First-principles data

1. F-transfer step from adsorbed SiFCH3 to the Ru(0001) surface, SiFCH3* → SiCH3* + F*: harmonic transition-state theory on optB88-vdW//rev-vdW-DF2 (remark: the same calculation in rev-vdW-DF2 missed its lab check on barriers) log10 of the forward rate coefficient in s⁻¹ at 200 °C 3.8, log10 of the forward rate coefficient in s⁻¹ at 300 °C 5.4, log10 of the forward rate coefficient in s⁻¹ at 400 °C 6.5, log10 of the backward rate constant in site⁻¹ s⁻¹ at 300 °C and unit coverages 9.7